Calculated properties

1. one Fe adatom at the triangular-microfaceted B step of the Rh(111) surface: PBEsol energy at the step's foot relative to the terrace -0.802 eV
2. single magnesium adatom at an A-type step, with its square microfacet, on Cu(111): r2SCAN+rVV10 energy at the step's foot relative to the terrace -0.492 eV